HISS gives V_O near the a-Al₂O₃/a-InGaZnO₄ interface (5.1 Å into the amorphous Al2O3 from interface 2) (remark: one site in one model; one charge is only metastable; the same calculation in HSE06 missed its lab check) a transition level above valence band of amorphous InGaZnO4 (+1/0) of 3.79 eV.
PBEsol predicts that the band of the Si-Si stretch of SiH2 bonded to two Si (mixed with the motion of the slab's own bonds; the lower in wavenumber of 2 such; one mode per cell) at the reacting site before the step SiH2* → Si* + H2(g) (bridging the two atoms of one dimer (Si and Si)) on otherwise clean Si(001)-2×1 (2.4 nm² cell) has a mean length of the stretching bonds of 2.329 Å.
r²SCAN+rVV10//rev-vdW-DF2 predicts that the elementary step CHNH₂* → NH₂* + CH* on θ-CuAl₂(001) with Al termination (remark: the same calculation in rev-vdW-DF2 missed its lab check) has an activation barrier from the adsorbed reactant of 1.21 eV.
HSE06 on r²SCAN geometries predicts that an O atom (neighbours Ga at 1.90 Å (which has 3 O), Ga at 1.91 Å (4 O), Zn at 2.03 Å (4 O), Zn at 2.36 Å (4 O); 2.59 Å from the defect) at an O vacancy (charge +1; the missing O was bonded to 2 Ga and 1 Zn; nearest metals Ga at 1.7 Å, Ga at 1.7 Å, Zn at 2.0 Å, Zn at 3.1 Å and Zn at 3.5 Å) in a-InGaZnO (In:Ga:Zn = 1:3:6) (remark: a learned potential made the glass; this form is never the stable one in HSE06) has a net s spin on the atom (in its PAW sphere) of 0.010 electrons and a net p spin on the atom (in its PAW sphere) of 0.039 electrons.
harmonic transition-state theory on rev-vdW-DF2 gives the surface reaction Ta(CH₃O)N(ads) → Ta(CH₃O)(ads) + N(ads) on ε-TaN(101̄1) with N termination (remark: this method missed its lab check on barriers; the saddle has no imaginary mode on a rigid slab) a log10 of the forward rate constant in s⁻¹ (200 °C) of -1.1, a log10 of the forward rate constant in s⁻¹ (300 °C) of 1.4, a log10 of the forward rate constant in s⁻¹ (400 °C) of 3.1 and a log10 of the backward rate constant in s⁻¹ (300 °C, per site at unit coverages) of 9.1.
scalar-relativistic CCSD(T) gives an isolated system of one neutral gallium atom and one neutral technetium atom (lowest electronic state found, relative to the separate atoms) (remark: not checked against measurements) an interaction energy (0.3 Å apart) of 8441.1 eV, an interaction energy (0.35 Å apart) of 5676.6 eV, an interaction energy (0.4 Å apart) of 3927.3 eV, an interaction energy (0.45 Å apart) of 2819.5 eV, an interaction energy (0.5 Å apart) of 2075.3 eV and an interaction energy (0.6 Å apart) of 1086.9 eV.
PBEsol gives the (354) surface of Rh (Fm-3m) (unreconstructed, vicinal to (111)) (remark: not checked against measurements) a surface energy of 2.7 J/m².
TASK predicts that interstitial hydrogen near the Si(001)/SiO₂ interface (model 2) (7.3 Å into the Si from interface 1, bonded to 2 Si at charge +1, bonded to 1 Si at charge -1) (remark: one site in one model; a metastable level in HSE06; its depth differs with its charge; the same calculation in HSE06 missed its lab check) has a transition level above valence band of Si (0/-1) of 0.58 eV.
transition-state theory on ωB97M(2)//PBE0-D3(BJ) predicts that the gas-phase reaction ZnEt2 + NH3 → ZnEt(NH2) + C2H6 (remark: not checked against measurements; the barrier from the reactants' complex may be much higher) has a log10 of the rate per molecule in s⁻¹ under 100 Pa of the co-reactant (200 °C) of -9.7, a log10 of the rate per molecule in s⁻¹ under 100 Pa of the co-reactant (300 °C) of -7.5 and a log10 of the rate per molecule in s⁻¹ under 100 Pa of the co-reactant (400 °C) of -6.0.
r2SCAN gives an O atom (bonded to 3 Ga at 1.84 to 1.90 Å) in amorphous Ga-Zn oxide (Ga:Zn = 1:2) (defect-free, quenched sample 2) (remark: such values missed their lab check; a learned potential made the glass) a quadrupole coupling C_Q of ¹⁷O of 4.72 MHz and a field-gradient asymmetry η of 0.32.
r²SCAN+rVV10//rev-vdW-DF2 gives C₂H₆(a) → 2 CH₃(a) over the Co/Si-terminated CoSi(100) facet (remark: the same calculation in rev-vdW-DF2 missed its lab check; the slab's lower magnetic state isn't used) an activation barrier from the adsorbed reactant of 2.35 eV and an energy of the transition state relative to the gas-phase reactant of 1.90 eV.
B2GP-PLYP-D3(BJ)//ωB97X-D3(BJ) gives the appearance of O⁺ from gaseous CrO₂I₂ under electron impact (co-products: CrOI₂ + 2 e⁻) (remark: not checked against measurements; the double hybrid and the other functionals disagree; spin-contaminated) a thermochemical threshold energy at 0 K of 19.83 eV.
LAK on r²SCAN geometries predicts that 4H-SiC (P63mc) doped with indium to 3.0×10²¹ cm⁻³ (6.25% of the silicon sites) (periodic array of neutral dopants, site beside 4 C (hexagonal), at the undoped r2SCAN lattice, site symmetry 3m, no spin-orbit coupling) (remark: not checked against measurements; another form is close in energy, and other methods may prefer it; its carriers are neither clearly free nor bound) has a shift of the conduction band edge on doping (aligned at the host's cores) of 0.187 eV, a spectral weight kept by the conduction band edge of 92 %, a share of the conduction band edge on In of 4.2 % and a spin splitting of the conduction band edge (minority minus majority) of 0.014 eV.
r²SCAN on HSE06 geometries gives the Cl_{O}–V_{O} complex in alpha-Al₂O₃ (charge 0, spin 1/2, about C1 symmetry, nucleus: Cl with 4 Al at 2.17 to 2.33 Å, part of the defect, 2.27 Å from the atom with the most spin) a quadrupole coupling eQVzz/h of ³⁵Cl of 14.8 MHz and a net spin on the atom (in its Voronoi cell) of 0.020 electrons.
transition-state theory on HSE06-D3(BJ)//r²SCAN+rVV10 gives bis(ethylcyclopentadienyl)ruthenium adsorbed on a full inhibitor layer of butanethiol (bound by BuSH + OH* → C4H9S* + H2O; 2.7 per nm²), less one molecule per cell, on a-TiO₂ (4.1 OH/nm²) (1.46 nm² cell, gas at 10 Pa) (remark: not checked against measurements; one patch of a glass that a learned potential made; with estimated vibrations) a log10 of the equilibrium fractional coverage by the intact molecule, ignoring reactions (250 °C) of -6.1.
r²SCAN ΔSCF on r²SCAN+rVV10 geometries predicts that a Cl atom (bonded to Ti of the surface) of reacted SiCl4 (split into Cl3Si (on Ti) and Cl (on Ti)) on bare, unpassivated (100) TiN (coverage 0.86 per nm²) (remark: its lab check passed, but had no case like this; other products may be lower) has a core-level Cl 2p3/2 binding energy (from the Fermi level, calibrated to one measured line) of 197.97 eV.
r²SCAN+rVV10 gives the reaction butanal → butanal* (bound by its C and its O) on amorphous WO3 with 4.1 OH per nm² (a model of tungsten's native oxide) (1.46 nm² cell) (remark: this method missed its lab check on barriers; a higher saddle may lie on the way; an unconfirmed saddle; one patch of a glass that a learned potential made) an activation barrier (from the adsorbed state) of 0.95 eV and a transition-state energy (relative to the separated reactants) of -0.13 eV.
r2SCAN gives a free-standing 0.46 nm diameter [100] nanowire of Al3Sc (Pm-3m) (4 atoms per repeat, as Al3Sc) (remark: magnetic here, unlike the bulk, perhaps spuriously) a largest atomic magnetic moment of 0.30 μB, a lowest atomic magnetic moment (negative if opposed to the largest) of -0.03 μB and a net sum of the atomic magnetic moments (per 4-atom cell) of 0.40 μB.
r²SCAN+rVV10 gives the reaction MoOCl4 → MoOCl3* + Cl* at a full inhibitor layer of aniline (bound by aniline → C6H6N* + ½ H2; 2.0 per nm²), less one molecule per cell, on bare W(110) (1.48 nm² cell) (remark: not checked against measurements) a transition-state energy (relative to the separated reactants) of -6.69 eV, an activation barrier (from the adsorbed state) of 0.24 eV and a reaction energy (from the separated reactants to the adsorbed products) of -7.31 eV.
r²SCAN+rVV10 predicts that an m-HfO₂ (001) slab in vacuum (P21/c, 6 cation layers) (1×2 cell, bare) (remark: not checked against measurements) has a mean bond length in cation layer 1 (counted from the surface, mean of both faces) of 2.040 Å, a mean bond length in cation layer 2 (counted from the surface, mean of both faces) of 2.122 Å and a mean bond length in cation layer 3 (counted from the surface, mean of both faces) of 2.124 Å.
PBEsol gives cleavage along a (0001) plane doped with In at Co sites in Co (P6₃/mmc, hexagonal) (4.78 In per nm² or 1 per 4 primitive cells of the plane, neutral cell, cut between atomic planes 1.98 Å apart) a rigid separation energy (at a rigid opening of 0.25 Å) of 0.366 J/m², a rigid separation energy (at a rigid opening of 0.45 Å) of 0.923 J/m², a rigid separation energy (at a rigid opening of 0.53 Å) of 1.164 J/m², a rigid separation energy (at a rigid opening of 0.65 Å) of 1.525 J/m², a rigid separation energy (at a rigid opening of 0.9 Å) of 2.209 J/m² and a rigid separation energy (at a rigid opening of 1.4 Å) of 3.187 J/m².
rev-vdW-DF2 gives F* + Si₂H₆* → HF* + SiH₃SiH₂* on Si-terminated TaSi₂(101̄2) (remark: not checked against measurements; an adsorbate has partly split) a reaction energy (each species adsorbed separately) of 0.88 eV.
PBEsol on r²SCAN+rVV10 geometries gives the non-centrosymmetric Pca2_1 polymorph of bulk Hf₀.₅Zr₀.₅O₂ (ordered alloy, at -1% biaxial strain in its (001) plane) (remark: not checked against measurements) a theoretical band gap of 4.0 eV.
r²SCAN+rVV10//rev-vdW-DF2 gives CCC* → C2* + C* on Mo(111) (remark: not checked against measurements) a reaction energy (each species adsorbed separately) of -1.14 eV.